DFT results

alpha-quartz O2Si (space group P3221, no. 154), substitutional Ge impurity at the Si site paired with a substitutional P impurity at the Si site, charge 0, spin 1/2, about C1 symmetry, nucleus: O with 1 Si at 1.60 Å and 1 Ge at 1.78 Å, 1.78 Å from the atom with the most spin, the lower in isotropic coupling's size of 2 such by r²SCAN on HSE06 geometries (remark: this charge is never the stable one) -> ¹⁷O nuclear quadrupole coupling e²Qq/h -5.86 MHz, N↑ − N↓ in the atom's Voronoi cell 0.046 electrons